aminated monoclinic HfO2(001), with 3.8 bridging NH2 and 3.8 bridging OH per nm², reaction MoCl5 → MoCl4* + Cl*, 1.06 nm² cell, gas at 10 Pa by transition-state theory on rev-vdW-DF2//r2SCAN+rVV10 (remark: this method missed its lab check on sticking probabilities; a higher saddle may lie on the way; an unconfirmed saddle; the adsorbed molecule has a nearly broken bond; the saddle may be that of another motion; the slab has a lower form; with estimated vibrations) => log10 of the rate constant from the adsorbed state in s⁻¹ at 250 °C 12.1